DFT results

- near-interface N_O plus H in an a-HfO2/a-In2O3 stack, within non-crystalline In2O3, 2.3 Å from interface no. 1: HISS (remark: one site in one model; a metastable level in HSE06; the passivant doesn't stay bonded at the defect; includes a wider rearrangement of the stack; the same calculation in HSE06 missed its lab check) E_t − E_v (+4/+3), a-In2O3 1.56 eV